Calculated properties

Calculations on the (010) surface of KBaPt (Cmcm) with DFT (PBE) yield a work function of 2.54 eV.
Calculations on the (0 0 1) surface of tetragonal Pt2Th (I4/mmm, #139) with r2SCAN+rVV10 yield a work function of 3.65 eV.
With DFT (PBE), we obtain for the (1 1 2) surface of tetragonal Al4Ba (I4/mmm, #139) a work function of 3.56 eV.
Calculations on the (0 1 0) surface of orthorhombic Rh2Si (Pnma, #62) with DFT (r2SCAN) yield a work function of 4.82 eV.
With r2SCAN+rVV10, we obtain for the (0 0 1) surface of ThCr2Si2-type Ir2LuSi2 (I4/mmm, #139) (alt. termination) a work function of 2.96 eV.
With DFT (r2SCAN), we obtain for the (100) surface of B19 MoIr (Pmma) a work function of 4.81 eV.
Calculations on the (1 1 1) surface of cubic SnTh3 (Pm-3m, #221) with DFT (PBE) yield a work function of 3.53 eV.
Calculations on the (1 0 0) surface of orthorhombic BiPbTlPd (Cmc2_1, #36) with r2SCAN+rVV10 yield a work function of 3.77 eV.